First-principles data

We ran PET-OMAD-S (machine-learned potential) on Ge4SnSiN8 (Pm) and found that its polycrystalline shear modulus in the Voigt-Reuss-Hill approximation is 67.59 GPa, its polycrystalline Young's modulus (Hill) is 175.1 GPa, its maximum zone-centre vibrational frequency of the computational cell is 930.7 1/cm and its energy of mixing ΔE_mix (reference states: Ge2SiN4 and Ge2SnN4, both in space group Pm) is 30.15 meV atom⁻¹.

We ran DFT (PBE) on SnSi2Ge (P3m1) and found that its mean atomic volume is 24.9 Å³/atom.

When the wurtzite cadmium selenide (10-10) surface (P63mc) (t_film = 3.8 Å) is calculated with r2SCAN meta-GGA, the computed lowest direct bandgap is 2.125 eV. In experiments on bulk CdSe (hexagonal, P63mc), the band gap is 1.8 eV.

We ran EAM (force field) on the ordered W0.75Mo0.25 (010) surface (Immm) (t_film = 4.5 Å) and found that its surface energy γ is 2.44 J/m².

When a neutral S-site vacancy (VS) (next to 2 Mo and 1 W) in a sheet of W2MoS6 (calculated in a cell of 27 atoms) is calculated with DFT (PBE), the computed widest DOS gap near the Fermi level EF is 0.915 eV and the computed energy gap between occupied and unoccupied states is 0.915 eV.

We ran PBE+D3(BJ) on a two-dimensional crystal of Pt2PBr (R3m) (N = 3 layers) and found that its energy of cleavage is 0.56 J/m².

When the Ga3AsSb2 (100) surface (Imm2) (t_film = 8.4 Å) is calculated with WC, the E_vac − E_CBM is 3.83 eV.

We ran r2SCAN meta-GGA on a neutral Sn-site vacancy (VSn) (site 1 of 2) in ordered Sn0.25Ge0.375Si0.375 (Pm) (calculated in a cell of 32 atoms) and found that its computed energy gap between occupied and unoccupied states is 0.000 eV.

When a two-dimensional crystal of vanadium disulfide (P-3m1) (N = 3 layers) is calculated with DFT-LDA, the workfunction is 5.77 eV.

When Ta3Al2SiC5 (P1) is calculated with RPBE, the ΔHf is -0.01 eV per atom.

We ran r2SCAN meta-GGA on the In2AlP2Sb (100) surface (I4mm) (t_film = 5.6 Å) and found that its workfunction is 4.42 eV.

When BaSrHf2O6 (I-42m) is calculated with DFT (PBE) (remark: doubtful), the harmonic mean of the directional hole effective masses is 2.193 m_0.

When Ga substituting for Si (GaSi) in trigonal kalsilite (KAlSiO4) (1/6 substitution) is calculated with r2SCAN meta-GGA, the a-axis length is 5.200 Å, the lattice constant c is 8.814 Å, the average of the 4 shortest interatomic distances from the doping site is 1.821 Å and the atomic volume change ΔΩ/Ω0 is 2.346 %.

When W substituting for Zr (WZr) in HfZrAl (Ima2) (x_W = 12.5%) is calculated with DFT-LDA, the a-axis length is 5.223 Å, the lattice parameter b is 6.607 Å, the lattice constant c is 6.605 Å, the average of the 15 shortest interatomic distances from the doping site is 3.146 Å and the atomic volume change ΔΩ/Ω0 is -2.037 %.

When the LaPd2Al2 (100) surface (P4/nmm) (t_film = 8.8 Å) is calculated with revPBE, the workfunction is 3.74 eV.

We ran r2SCAN meta-GGA on a (0001)-oriented film of ruthenium (around 13 angstroms thick, outermost ruthenium swapped out for iron) and found that its DOS near EF (about ±0.2 eV) is 1.273 states/eV per atom, its spin polarisation in the vicinity of the Fermi level is -33.82 % and its max. atomic spin moment ms is 3.023 Bohr magnetons.